DFT results

Compound	Method	Most stable charge with Fermi level in mid gap [e]
O_B defect in a freestanding h-BN monolayer	r2SCAN+rVV10	0.00
P_S + V_S (same atomic plane) in a free-standing 2H-MoS2 ML	r2SCAN+rVV10	-1